| Compound | Symmetry | System | Functional | Remark | Result |
|---|---|---|---|---|---|
| gas-phase dissociation SiF2(NEt2)⁺ → SiF(NEt2) + F⁺ | - | - | ωB97M-V//ωB97X-D3(BJ) | not checked against measurements | dissociation energy at 0 K 14.93 eV |
| a-InZnO (In:Zn = 1:5) | - | O atom (bonded to 4 Zn; 2.38 Å from the defect) at interstitial H (charge -1; as H on metal; nearest metals Zn at 1.6 Å, Zn at 1.7 Å, Zn at 2.7 Å, Zn at 2.7 Å and Zn at 2.8 Å) | HSE06 on r²SCAN geometries | such values missed their lab check; a learned potential made the glass; usually not the lowest form at this charge | quadrupole coupling C_Q of ¹⁷O -1.74 MHz |
| aqueous ligand substitution [AsCl3(H2O)] + Cl⁻ → [AsCl4]⁻ + H2O | - | - | PBE0-D3(BJ)/SMD//B3LYP-D4 with 12 explicit outer waters | the same calculation in ωB97M-V/SMD missed its lab check; the method's mean absolute error on like measurements is 2.2 log units; a species often fell apart among outer waters | log10 of the binding constant at 25 °C -2.5 |
| gallium nitride GaN | - | Ta diffusing interstitially, path: the lowest for long-range travel within one plane, charge +2 | HSE06 | a rival form or path lies close; the supercell may bias an open shell's anisotropy; not checked against measurements | slope of the migration barrier with tensile biaxial strain in the (001) plane -101 meV/%; slope of the migration barrier with tensile strain under uniaxial stress along [100] (minimum over orientations) -92 meV/%; slope of the migration barrier with tensile strain under uniaxial stress along [100] (maximum over orientations) 68 meV/% |
| β-Si3N4(0001) surface terminated with 6.0 OH nm⁻² and 6.0 NH nm⁻² | - | reaction O-H* + Ru(tmm)(CO)3 → O-Ru(CO)3(tmm·H)* (Ru(tmm)(CO)3 = tricarbonyl(trimethylenemethane)ruthenium) at a full inhibitor layer of bis(dimethylamino)dimethylsilane (bound by SiMe2(NMe2)2 + H* → SiC4H12N* + C2H7N; 2.0 per nm²), less one molecule per cell,, A = 1.50 nm² per cell | HSE06-D3(BJ)//r²SCAN+rVV10 | not checked against measurements; the slab has a lower form | transition-state energy (relative to the separated reactants) 0.70 eV; activation barrier (from the adsorbed state) 1.50 eV; shift of the transition-state energy by the inhibitor (inhibited less uninhibited surface, each at its best site) -0.12 eV; reaction energy (from the separated reactants to the adsorbed products) -0.44 eV |
| gas-phase reaction e + MoCl(NH2) → NH2⁺ + MoCl + 2e | - | - | CCSD(T)//ωB97X-D3(BJ) | not checked against measurements | thermochemical threshold energy at 0 K 14.57 eV |
| free-standing ZrO2 slab (parent phase: polar orthorhombic Pca21, orientation: (100), cation layers: 6) | - | polarization along c, H2O adsorbed on both sides, 2 per side per 26 Å² surface cell | HSE06 on r²SCAN+rVV10 geometries | the same calculation in r2SCAN+rVV10 missed its lab check | surface energy (mean of both faces, relative to the crystal and free H2O at 0 K) -0.01 J/m²; energy change from the bare film (per H2O taken up, negative if favorable) -1.114 eV |
| gaseous IrCl | - | name: iridium monochloride | binary-encounter-Bethe (BEB) theory on Hartree-Fock orbitals with an ωB97M-V threshold | not checked against measurements; its ionization threshold is unsure; Hartree-Fock's electronic state may differ from DFT's | electron-impact ionization rate coefficient (Maxwellian electrons, kT = 2 eV) 3.3e-16 m³/s; electron-impact ionization rate coefficient (Maxwellian electrons, kT = 3 eV) 2.6e-15 m³/s; electron-impact ionization rate coefficient (Maxwellian electrons, kT = 5 eV) 1.6e-14 m³/s; electron-impact ionization rate coefficient (Maxwellian electrons, kT = 10 eV) 7.3e-14 m³/s |
| NH3 on Si(111) whose top Si atoms each carry one Cl | - | 0.87 intact molecules per nm² | r²SCAN+rVV10 | - | shortest nonbonded distance from adsorbate N to surface Cl 3.25 Å; largest change in N-H bond length on adsorption 0.001 Å |
| α-TeO2 | - | Cu atom occupying a Te lattice site (CuTe) | r2SCAN | this charge state isn't settled | distance from the Cu atom to its nearest neighbour, O (charge +2) 1.87 Å; displacement of the Cu atom from the lattice site (charge +2) 0.59 Å; distance from the Cu atom to its nearest neighbour, O (charge -1) 1.85 Å; displacement of the Cu atom from the lattice site (charge -1) 0.62 Å; distance from the Cu atom to its nearest neighbour, O (charge -2) 1.89 Å; displacement of the Cu atom from the lattice site (charge -2) 0.58 Å |
| am-InGaZnO4 | - | In atom (bonded to 4 O and 1 H; to 6 O without the defect; 1.85 Å from the defect) at interstitial H (charge -1; as H on metal; nearest metals Zn at 1.8 Å, In at 1.8 Å, In at 2.6 Å, In at 3.2 Å and Ga at 3.3 Å) | LAK on r²SCAN geometries | such values missed their lab check, which had only other elements; a learned potential made the glass; usually not the lowest form at this charge; includes a lasting rearrangement of the glass | quadrupole coupling C_Q of ¹¹⁵In 149 MHz |
| OH-terminated α-cristobalite SiO2(101) bearing 4.9 single Si–OH groups per square nanometer | - | C atom (in C6H18HfN3; bonded to 3 H and N; one of 2 alike) of the adsorbed product of the step O-Hf(NEtMe)3* + NH3 → O-Hf(NH2)(NEtMe)2* + HNEtMe (earlier: Hf(NEtMe)4 binds at O-H and loses NEtMe as HNEtMe), adsorbed at a surface density of 0.61 × 10¹⁴ per cm² | PBEsol ΔSCF on r²SCAN+rVV10 geometries | its lab check passed, but had no case like this; the product may have lower forms | core-level C 1s binding energy (from the vacuum level of the adsorbate-free surface, calibrated to one measured line) 290.73 eV |
| technetium–ruthenium neutral-atom pair in isolation | - | most stable electronic state found | scalar-relativistic r²SCAN | - | highest occupied orbital energy (1.3 Å apart) -3.73 eV; highest occupied orbital energy (1.4 Å apart) -3.32 eV; highest occupied orbital energy (1.5 Å apart) -3.36 eV; highest occupied orbital energy (1.6 Å apart) -3.38 eV; highest occupied orbital energy (1.8 Å apart) -3.61 eV; highest occupied orbital energy (2 Å apart) -3.95 eV |
| LaNiZn | P-62m | r2SCAN structure | HSE06 | - | mean Fermi velocity 4.75 ×10⁵ m/s |
| gaseous [GaI3]2 | - | name: gallium triiodide dimer | ωB97M-V//ωB97X-D3(BJ) | - | vertical ionization energy 9.20 eV |
| gaseous SiF(NH2) | - | name: amidofluorosilicon | ωB97M-V//ωB97X-D3(BJ) | not checked against measurements; the ion is at best metastable | adiabatic electron affinity -0.40 eV; anion vertical detachment energy 0.36 eV |